r2SCAN run on vacancy-compensated Gd-doped ZrO₂ (monoclinic, P21/c) with 6.25% Gd on cation sites and 1.56% vacancies on O sites, epitaxial constraint: polar phase (001), biaxial strain +3%, orientation of lowest energy for this phase, 1 SQS, Zr₃₀Gd₂O₆₃ (remark: not checked against measurements) finished: energy relative to the polar orthorhombic Pca2_1 film = -99.9 meV per formula unit